Compound & Symmetry & System & Method & Remark & log10 Zn self-diffusivity (or upper limit) in MD simulations with a universal machine-learned force field at T = 600 K and 2% Zn-site vacancy concentration [cm²/s] & log₁₀ of the MD-simulated 600 K Zn ionic conductivity σ (Zn vacancy fraction 2%, universal MLIP, may be an upper limit) [S/cm] \\
\hline
monoclinic ZnBeAlF7 & P21/m, no. 11 & element: Zn, temperature: 600, vacancies: 2 & PET-MAD, by classical dynamics & an upper limit & -7.20 & -2.18 \\